dried amorphous SiO2, with strained, exposed Si and 1.4 free OH per nm², reaction O-H* + WF6 → O-WF5* + HF (first ligand exchange), 1.45 nm² cell by transition-state theory on rev-vdW-DF2//r2SCAN+rVV10 (remark: r2SCAN+rVV10 missed its lab check on barriers; may bind too strongly, as part of the slab is held; one patch of a glass that a learned potential made) → log10 k for the surface reaction of the adsorbed reactant (k in s⁻¹, 100 °C) 2.1, log10 k for the surface reaction of the adsorbed reactant (k in s⁻¹, 200 °C) 4.1, log10 k for the surface reaction of the adsorbed reactant (k in s⁻¹, 300 °C) 5.5, log10 k for the surface reaction of the adsorbed reactant (k in s⁻¹, 400 °C) 6.4